Simulation summary

Task: estimate the HSE06 result for a niobium–silicon defect pair (Nb_Hf–Si_Hf) in monoclinic hafnium(IV) oxide (charge -1, spin 1, about C1 symmetry, nucleus: Hf with 7 O at 2.04 to 2.26 Å, 3.57 Å from the atom with the most spin) (remark: hardly checked against measurements for such a metal; the isotropic part lacks core polarization).
Answer: isotropic hyperfine coupling constant of ¹⁷⁷Hf 5.83 MHz and dipolar ¹⁷⁷Hf hyperfine coupling constant T (A∥ = a_iso + 2T) -0.20 MHz

Task: estimate the optB88-vdW on rev-vdW-DF2 geometries result for an ordered monolayer of the carboxylic acid C13H26O2 (R-COOH → RCOO* + ½ H2, R = dodecyl) on bare Cu(110) surface (remark: this kind of calculation missed its lab check).
Answer: SAM packing density with the lowest energy per adsorbate (3.72 vs 4.46 vs 5.58) 4.46 molecules/nm²

Task: estimate the r2SCAN+rVV10 with PBEsol's Born charges and ε∞ result for the rutile polymorph of TiO2 (P1 structure, (101) film constrained to the SnO2 lattice, directions refer to the ideal rutile cell, single-domain response at fixed strain and 0 K) (remark: this method missed its lab check; functionals disagree on how polar it is; the cell is polar, so this may be a frozen ferroelectric's response; undoped rutile TiO2 comes out much too soft).
Answer: static relative permittivity εr (lowest principal value) 78.4, principal static dielectric constant ε2 (ε1 ≤ ε2 ≤ ε3) 102 and ε_static (largest eigenvalue) 237

Task: estimate the r2SCAN+rVV10 result for polar orthorhombic (Pca21) ZrO2 with N on 3.12% of the anion sites and H on 3.12% of the anion sites (stress-free, Zr32O60N2H2 cell, uniform polarization reversal with the polar and spacer layers swapping roles).
Answer: anion switching displacement relative to the cations (mean) 0.555 Å and average dynamical charge per anion along the switching path -1.96 e

Task: estimate the r2SCAN result for a Ga atom (bonded to 6 O at 1.89 to 2.19 Å) (the lower in coupling of 2 such) in a-GaZnO (Ga:Zn = 5:1) (pristine, quenched model 6) (remark: such values missed their lab check; a learned potential made the glass).
Answer: ⁷¹Ga NMR quadrupolar coupling parameter C_Q -19.4 MHz and EFG asymmetry parameter η 0.77

Task: estimate the r2SCAN molecular dynamics result for one impact of a neutral 50 eV Ar atom on TiN(100) surface without adsorbates (incident at 75° from the normal, on a line that passes 1.24 Å from N at the top and 1.97 Å from Ti 0.2 Å below the top, slab at 0 K) (remark: not checked against measurements; one trajectory, not a mean).
Answer: N_broken (slab bonds, final) 0.00

Task: estimate the r2SCAN on HSE06 geometries result for a tantalum–vacancy defect pair (Ta_Hf–v_O) in ordered Hf0.5Zr0.5O2 [#7] (polar orthorhombic phase, Hf and Zr in alternate (001) planes, charge -2, spin 1/2, on the O site with 1 Hf and 2 Zr at a mean 2.11 Å, about C1 symmetry, nucleus: Ta with 5 O at 2.04 to 2.38 Å and 1 Zr at 2.83 Å, part of the defect and with the most spin).
Answer: spin-up minus spin-down electron count in the atom's Voronoi cell 0.590 electrons

Q: What does ωB97X-D3(BJ) give for the gas-phase abstraction Si(CH3)3(N(CH3)2) + NH2 → Si(CH3)3(N(CH2)(CH3)) + NH3?
A: The internuclear separation of the reacting C–H bond in the first reactant is 1.10 Å, the MBO(C–H) for the reacting bond in the first reactant is 0.96 and the Hirshfeld partial charge on C at the reaction center of the first reactant is -0.07 e.

Q: What does r2SCAN+rVV10 give for the reaction Zn-O + NH3 → Zn-NH2 + H-O of one molecule with one Zn-O bond in glassy Zn2SiO4 (at one 2.01 Å bond picked for a low transition state and for a low product, with the attacked Zn bonded to 4 O, and the leaving O to 1 Si and 2 Zn at angles of 94° and 143° to the bond, with the molecule beside it, before it reacts) (remark: a learned potential made the glass; other bonds change too)?
A: The Zn(attacked)–O(leaving) distance is 2.00 Å, the interatomic distance from the attacked Zn center to the N of the reacting molecule is 3.45 Å, the distance between the N of the molecule and the transferred H is 1.03 Å and the distance between the leaving-group oxygen and the transferring hydrogen is 3.69 Å.

Q: What does r2SCAN give for a near-interface O vacancy complexed with 2 H atoms at Si4O5N2/Si(001) (0.6 Å into the a-Si4O5N2 from interface 1) (remark: one site in one model; not checked against measurements)?
A: The total detachment energy of 2 H to free atoms at unchanged charge state +2 is 4.79 eV, the total detachment energy of 2 H to free atoms at unchanged charge state +1 is 4.93 eV, the total detachment energy of 2 H to free atoms at unchanged charge state 0 is 6.35 eV, the Eb relative to 2 isolated H atoms (Eb > 0 if bound), EF at the valence band maximum of Si is 6.35 eV, the binding energy relative to 2 free H atoms (positive if bound), Fermi level at mid-gap of Si is 6.35 eV and the energy gained on binding 2 isolated hydrogen atoms, Fermi level at the CBM of Si is 6.35 eV.

Task: estimate the ωB97X-D3(BJ) result for the TS of the protolysis Mo(CH2CHCH2)4(g) + HCl(g) → Mo(CH2CHCH2)3Cl(g) + CH3CHCH2(g) (step 2 of 2 on the singlet surface).
Answer: Mo-C bond length (bond that breaks during the reaction) 2.52 Å, Mayer bond order for the molybdenum–carbon bond that undergoes cleavage in the reaction 0.96, H-Cl bond length (bond that breaks during the reaction) 3.43 Å, Mayer bond order for the hydrogen–chlorine bond that undergoes cleavage in the reaction 0.00, Mo–Cl separation for the bond created by the reaction 4.07 Å and Mayer bond order of the Mo–Cl bond formed in the reaction 0.05

Task: estimate the rev-vdW-DF2 result for a bilayer of BiTeBr (Te-Bi-Br from the bottom) midway between AbC AbC and AbC BcA stacking (sites lettered from the bottom, anions in capitals) (remark: not checked against measurements).
Answer: ΔV (top vacuum − bottom vacuum) -1545.6 mV

Q: What does r2SCAN give for an In atom (bonded to 4 O; to 5 O without the defect; 2.71 Å from the defect) at an O vacancy (charge +2; the missing O was bonded to 4 In; nearest metals In at 2.6 Å, In at 2.7 Å, In at 2.7 Å, In at 2.8 Å and Zn at 3.4 Å) in amorphous In-Zn oxide (In:Zn = 1:1) (remark: not checked against measurements; a learned potential made the glass; includes a lasting rearrangement of the glass; without the cell's charged background, about 0.2 eV higher per unit of positive charge; with the core hole its sign may differ)?
A: The initial-state ΔBE(In 1s) vs. the In mean in the defect-free film is 0.54 eV and the initial-state In 1s core-level binding energy shift relative to the same atom in the defect-free structure is 0.06 eV.

Q: What does harmonic transition-state theory on r2SCAN+rVV10//rev-vdW-DF2 give for the reaction AlH3(N(CH3)3)* → AlH3* + N(CH3)3* on Ir(111) precovered with 1.9 hfac per nm² (1.61 nm² cell, hfac: hexafluoroacetylacetonate) (remark: the same calculation in rev-vdW-DF2 missed its lab check on clean surfaces' barriers; the barrier may be too high, as the path starts above the reactants' lowest state; only an estimate, as no saddle converged; may be too fast, as any rise to the separated fragments isn't counted; further bonds break past the saddle)?
A: The decadic logarithm of the reactive sticking coefficient at 300 °C in the absence of blocking by the layer is 0.0.

Task: estimate the r2SCAN+rVV10 result for the band of the Mo-O stretch of O bonded to Mo and Sn (one mode per cell) at the reacting site after the step MoO2Cl2 → MoO2Cl* + Cl* on clean rutile SnO2(110) (1.3 nm² supercell) (remark: the product may have lower forms).
Answer: mean bond distance of the stretching bonds 1.786 Å and interatomic force constant along the bond axis, from the Cartesian Hessian 27.1 eV/Å²

Task: estimate the BEEF-vdW on rescaled rev-vdW-DF2 geometries result for S in-diffusion at Al/Ru-terminated RuAl(110) (1.3 S/nm², most stable site at depth ≤ 2.15 Å → most stable site at 2.15–4.3 Å depth) (remark: not checked against measurements; metastable, as a structure with a displaced host atom lies over 1 eV lower; the saddle leads to a state with a displaced host atom; not the effective barrier, as the route passes a lower minimum that would trap the atom).
Answer: energy of the saddle point relative to the starting site, without zero-point energy 0.08 eV

Q: What does r2SCAN give for N on O's site next to Zr on Ga's site in β-Ga2O3 [C2/m] (charge 0, on the O site with 4 Ga at 1.87 to 2.07 Å and the Ga site with 6 O at 1.94 to 2.07 Å, atom: N with 3 Ga at 1.86 to 2.00 Å and 1 Zr at 2.11 Å, part of the defect)?
A: The net Bader charge on N in the ground state is -1.64 e.

Task: estimate the HSE06 result for a gallium–sodium defect pair (Ga_Si–Na_i) in low quartz (silicon(IV) oxide) (ground-state structure at each charge state q) (remark: the supercell may bias an open shell's anisotropy; not checked against measurements).
Answer: linear strain dependence of the formation energy under in-plane biaxial tension on (001), defect charge +1, Fermi level pinned at the valence band edge -94 meV/%, lowest slope of formation energy vs. tensile strain among defect orientations, uniaxial stress along [100], charge +1, Fermi level at the valence band maximum -71 meV/% and maximum strain derivative of the defect formation energy over orientations, uniaxial tension along [100], charge state +1, Fermi level at the VBM 2 meV/%

Task: estimate the r2SCAN+rVV10 result for the reaction Ge-Ge + H2 → Ge-H + H-Ge of one molecule with one Ge-Ge bond in glassy GeSe (for cleavage of one 2.65 Å bond chosen for its low TS energy, with attack on Ge bound to 2 Se and 2 Ge, the leaving-group Ge joined to 2 Se and 2 Ge at 92°, 114° and 116° to the cleaved bond) (remark: not checked against measurements; a learned potential made the glass).
Answer: energy of the pre-reaction complex relative to the gas-phase molecule and the bare glass 0.23 eV

Task: estimate the transition-state theory with Eckart tunneling on PW6B95-D3(BJ)//ωB97X-D3(BJ) result for the vapor-phase addition of SiH2Cl2 to the tantalum complex Ta((CH3)3CN)(N(CH3)2)3 to form Ta(SiH2ClNC(CH3)3)(N(CH3)2)3Cl (remark: not checked against measurements; overstated, as the saddle lies below the reactants; may be far slower at low pressure).
Answer: log10 of the bimolecular rate constant in cm³/(molecule·s) at 100 °C (high-pressure limit) -16.0, log10 of the bimolecular rate constant in cm³/(molecule·s) at 200 °C (high-pressure limit) -16.1, log10 of the bimolecular rate constant in cm³/(molecule·s) at 300 °C (high-pressure limit) -16.1 and log10 of the bimolecular rate constant in cm³/(molecule·s) at 400 °C (high-pressure limit) -16.1

Task: estimate the r2SCAN+rVV10 result for the W monomer on Mo(110) with a quarter of the first-layer atoms replaced by Cu (remark: the added element's arrangement is assumed).
Answer: nearest-neighbour distance to Mo at the preferred adsorption site 2.40 Å, Δz from the clean surface's topmost atom, at the most stable binding site 1.52 Å, Bader charge in the most favourable adsorption site -0.12 e and magnitude of the adatom's Hirshfeld magnetic moment (spin only) at the lowest-energy site 0.00 μB

Q: What does LDA + Landauer transport give for manganese substituted for silicon at the (101) twin boundary in MnP-structured NiSi (0.99 solutes per nm² of boundary) (remark: the same calculation in r2SCAN missed its lab check on pure metals' clean boundaries; a lower structure may exist; what a magnetic solute adds depends strongly on the functional; may not be converged)?
A: The spin-up resistance-area product is 3.98 fΩ m² and the spin-down resistance-area product is 4.09 fΩ m².

Q: What does HSE06//r2SCAN+rVV10 give for the reaction O(surface) + H2S(g) → S(surface) + H2O(g) on initially bare rutile TiO2(110), after replacing 7.8 O per nm² by S (surface unit cell of 1.15 nm²) (remark: not checked against measurements; sensitive to the slab's thickness)?
A: The mean energy of reaction for building up this coverage from zero is 0.71 eV and the mean reaction energy between 5.2 nm⁻² and this coverage is 0.75 eV.

Task: estimate the HSE06 result for Pd on Al's site in InAl7N8 [Cm] (an ordered alloy, on the 2a site with 4 N neighbours at a mean 1.91 Å).
Answer: shortest Pd–N bond length, q = +1 1.98 Å, Δr(Pd) from the lattice site, q = +1 0.02 Å, shortest Pd–N bond length, q = 0 2.09 Å, Δr(Pd) from the lattice site, q = 0 0.03 Å, shortest Pd–N bond length, q = -1 2.14 Å and Δr(Pd) from the lattice site, q = -1 0.04 Å

Task: estimate the DD-RSH-CAM result for Cd on Zr's site in PbZrO3 [Pbam].
Answer: shortest Cd–O bond length, q = 0 2.22 Å, Δr(Cd) from the lattice site, q = 0 0.21 Å, shortest Cd–O bond length, q = -2 2.17 Å and Δr(Cd) from the lattice site, q = -2 0.15 Å

Task: estimate the PBEsol ΔSCF on r2SCAN+rVV10 geometries result for an F atom (in C2F2; bonded to C; F-C 1.35 Å) of reacted hexafluorobutadiene (split into C2F3 (on N and Si), C2F2 (on N and Si) and F (on Si)) on bare (0001) β-Si3N4 (coverage = 0.67/nm2) (remark: not checked against measurements; the surface is metastable, as it has a lower form; other products may be lower).
Answer: F 1s core-level shift vs. gas-phase C4F6 (F bonded to C, F–C bond length 1.35 Å) -1.59 eV

Task: estimate the dielectric-dependent r2SCAN hybrid on r2SCAN geometries result for Sn_Ga at the Ga core of the perfect 60° dislocation in cubic GaAs (gallium monoarsenide) [#216] (Burgers vector 1/2⟨110⟩, line along ⟨110⟩, glide plane (111), core structure: glide set, with a 5/7 ring and a single period, one defect per 16.0 Å of line) (remark: the same calculation in r2SCAN missed its lab check in Si; includes the potential of a charged line, which depends on the cell).
Answer: defect–dislocation interaction energy at EF = Eg/2 above the VBM, attraction counted as positive, charge -1 at the core and +1 in bulk 0.39 eV

Task: estimate the HSE06 result for wurtzite AlN doped with 25% Fe on the cation sites (cell and ions relaxed to zero stress, one Al36Fe12N48 SQS cell, single ferroelectric domain) (remark: the same calculation in r2SCAN+rVV10 missed its lab check; an electronic state is unsure).
Answer: 33 component of the piezoelectric strain tensor d 5.9 pm/V, 31 component of the piezoelectric strain tensor d -2.5 pm/V, 15 component of the piezoelectric strain tensor d -2.3 pm/V and effective d33,f of a film clamped by its substrate, along c 4.11 pm/V

Task: estimate the r2SCAN result for N on O's site near the interface of SiO2 on Si3N4 (0.3 Å into the amorphous SiO2 from interface 2, at a site bonded to 2 Si) (remark: one site in one model; shallow levels aren't counted).
Answer: stable charge state across the a-Si3N4 band gap -1 e

Q: What does r2SCAN give for an O atom (bonded to 3 Ga; 2.86 Å from the defect) at an O vacancy (charge 0; the missing O was bonded to 1 In and 2 Ga; nearest metals Ga at 1.5 Å, Ga at 1.7 Å, In at 2.2 Å, Ga at 3.5 Å and Ga at 3.6 Å) in a-InGaO (In:Ga = 1:5) (remark: such values missed their lab check; a learned potential made the glass)?
A: The ¹⁷O quadrupole coupling C_Q (eQV_zz/h) is 6.79 MHz and the EFG asymmetry parameter η is 0.32.

Task: estimate the rev-vdW-DF2 result for MoOCl4* → MoOCl3* + Cl* on Si-terminated Mo3Si(110) with 7.4 Cl nm⁻² preadsorbed (1.35 nm² surface supercell) (remark: this method missed its lab check on clean surfaces' barriers; the layer rearranges into a higher form than its reference, and a lower one may exist; only an estimate, as no saddle converged; it binds differently on the clean surface).
Answer: transition-state energy relative to that on the clean surface, both referenced to the gas phase 3.48 eV

Q: What does PBEsol ΔSCF on r2SCAN+rVV10 geometries give for a surface Ta atom (bonded to 10 Ta, and to N of the adsorbate; level with the adsorbate-free surface's top heavy atom; one of 2 alike) beside the adsorbed product of the step NH3 → NH2* + H* (NH3 dissociates at a bond to H) on clean Ta(110) surface (coverage = 0.81/nm2) (remark: the product may have lower forms)?
A: The BE(Ta 4f7/2) relative to the Fermi edge with single-line experimental calibration is 22.05 eV and the Ta 4f7/2 binding energy shift relative to the substrate peak is 0.48 eV.